Simulation summary

Ge at the Σ3 (111)[11̄0] symmetric tilt grain boundary of bcc Mo, area per solute atom of 0.69 nm²; DFT-PBEsol (remark: only its sign in r2SCAN was checked against measurements); Rice-Wang embrittlement energy per solute atom, signed negative for embrittlers and positive for cohesion enhancers, solute not redistributed after cleavage -0.16 eV
O at the Σ9 (111)/(-1-15)[1-10] asymmetric tilt grain boundary in fcc Cu, one solute atom per 1.00 nm²; RPBE (remark: only its sign in r2SCAN was checked against measurements); solute-induced change in the work of separation per solute atom in the Rice-Wang model, lowest-energy site on either fracture surface (negative = embrittling) -1.38 eV